Simulation summary

Calculations on [Zn(NH2OH)2(H2O)4]²⁺(aq) (octahedral, singlet, ligand bound by 1 O on N and 1 amine N, protonated at O on N and amine N; ligand, in any protonation state: hydroxylamine) with B3LYP-D4/C-PCM with no outer waters (remark: a structure keeps a stray imaginary mode) yield a bond length from Zn to the ligand's O on N of 2.083 Å, a distance from the Zn center to the coordinated amine nitrogen of 2.143 angstrom, a shortest Zn–Ow bond distance of 2.141 angstrom and a Zn–H2O bond length (max) of 2.201 angstrom.